Computed values

PbSn4SeTe4 in I4mm by DFT (PBEsol) => lowest q = 0 optical phonon frequency ν_opt (minus sign if imaginary) -55.54 cm-1
CaZn2AlSi in I-4m2 by DFT (PBEsol) => lowest q = 0 optical phonon frequency ν_opt (minus sign if imaginary) 105.0 cm-1, phonon contribution to the basal-plane electrical resistivity at 300 K 7.525 μΩ-cm, ρ_ph(300 K) along c 68.22 μΩ-cm, electron-phonon mass enhancement parameter λ 0.215, electronic mean free path ℓ at 300 K 20.00 nm
RbBrF2 in R-3m, -1.5% (0001) biaxial strain by r2SCAN meta-GGA => lowest q = 0 optical phonon frequency ν_opt (minus sign if imaginary) 70.00 cm-1, average ε_∞ 2.121, static refractive index n(0) averaged over directions 1.456, optical birefringence (extraordinary minus ordinary) 0.205
Ti2In in Cmcm by PET-OMat-S (machine-learned potential) => lowest q = 0 optical phonon frequency ν_opt (minus sign if imaginary) 28.13 cm-1